Simulation summary

When a neutral P antisite on the Si site (4-fold site) in Hf₃Si₃P₈ (space group C2, no. 5) (vs. pure elements, 28 atoms/cell) is calculated with r2SCAN, the formation energy is 0.42 eV. When the (100) surface of MnCoB2 (space group Pmn21) (4.5 Å film) is calculated with PBEsol, the magnetic moment is 0.57 μB/atom. When an Y₂Sc₂AlPN₄(010) slab (space group Imm2, no. 44) (film thickness 9.1 Å) is calculated with PBE (remark: doubtful: it includes the strain energy of another functional's geometry), the surface energy is 0.83 J/m2. When bulk Si (Fd-3m) is measured, the smallest direct gap is 3.4 eV (300 K). We ran HSE06@PBE on a Si(001) slab (film thickness: 5.4 Å, termination: H) and found that its computed smallest direct gap is 2.739 eV. When a KLiAu₂S₂(010) slab (space group Amm2, no. 38) (film thickness 8.8 Å) is calculated with HSE06@PBE (remark: doubtful: the cells may differ in a second way, such as a distortion that only some of them made, so their differences needn't come from the stated change), the ionization potential is 5.26 eV. We ran PBEsol on Mg₃SbAs (space group Pmm2, no. 25) and found that its volume is 26.2 Å³/atom. When the (010) surface of InAl2GaAs3Sb (space group Cm) (6.2 Å film) is calculated with LDA (remark: doubtful: it includes the strain energy of another functional's geometry), the surface energy is 0.78 J/m2. We ran r2SCAN+rVV10 on the (001) surface of rutile GeO2 (space group P42/mnm) (8.7 Å film) and found that its ionization potential is 7.47 eV. When a double perovskite Sr₂CoReO₆(100) slab (film thickness 8.4 Å) is calculated with PBE+U (remark: not the ground state; doubtful), the magnetic moment is 0.27 μB/atom. We ran PBE on Fe substituting for Ga in GaBP2 (space group P-4m2) (1 in 8) and found that its substitution energy is 0.38 eV. As measured, bulk LiNbO3 (R3c) has a smallest direct gap of 3.8 eV (single crystal, optical absorption). When the (0001) surface of ilmenite-type LiNbO3 (space group R-3) (9.4 Å film) is calculated with PBEsol, the computed smallest direct gap is 4.034 eV. When substitutional Bi on the Sn site in HfSn₃S₈ (space group R3̄m, no. 166) (1 out of 6) is calculated with MACE-MPA-0 (machine-learned potential), the substitution energy is 0.89 eV. We ran PBEsol on Cs₂PbSnBr₃Cl₃ (space group Cmmm, no. 65) and found that its formation energy is -1.45 eV/atom. We ran RPBE on a neutral W antisite on the Mo site in MoWN₂ (space group P6̄m2, no. 187) (vs. pure elements, 32 atoms/cell) (remark: doubtful: it includes the strain energy of another functional's geometry) and found that its formation energy is 0.52 eV. We ran PBEsol+D3(BJ) on a SrCaPBr(110) slab (space group P4/mmm, no. 123) (film thickness 12.3 Å) (remark: doubtful: it includes the strain energy of another functional's geometry) and found that its surface energy is 0.58 J/m2. When a RuNiAl₆(112̄0) slab (space group P6̄m2, no. 187) (film thickness 8.4 Å) is calculated with r2SCAN, the density of states within about 0.2 eV of the Fermi level is 0.294 states/eV per atom. When a MnP-type NiSi(100) slab (space group Pnma, no. 62) (film thickness 5.2 Å) is calculated with vdW-DF-C09, the density of states within about 0.2 eV of the Fermi level is 0.709 states/eV per atom. We ran PBEsol on CoCuSi₂ (space group Pmn2₁, no. 31) and found that its volume is 12.1 Å³/atom. We ran PET-OMAD-S+D3(BJ) (machine-learned potential) on InGaSSe (space group Cm) and found that its bulk modulus is 38 GPa. When a two-dimensional (2D) nanosheet of In₄Se₃S (space group Cm, no. 8) (2 ML) is calculated with r2SCAN+D3(BJ), the cleavage energy is 0.25 J/m2. We ran PBE on a neutral Cd antisite on the Mg site (site 1 of 2) in Mg₂CdZn₃O₆ (space group P3m1, no. 156) (vs. pure elements, 36 atoms/cell) and found that its formation energy is 3.32 eV. We ran PET-OMAD-S (machine-learned potential) on Te5Se3 (space group I4/mmm) and found that its elastic Debye temperature is 165.7 K. When substitutional Mn on the Ga site (site 2 of 2) in YGa₂N₃ (space group P3m1, no. 156) (1 out of 8) is calculated with HSE06, the computed widest gap near the Fermi level is 0.843 eV, the computed gap between filled and empty levels is 0.000 eV, the net spin moment of the cell is 4 μB and the largest spin moment on one atom is 3.482 μB. When a two-dimensional (2D) nanosheet of beta-InSe (space group P6₃/mmc, no. 194) (3 ML) is calculated with r2SCAN+D3(BJ), the electron effective mass is 0.16 m_e.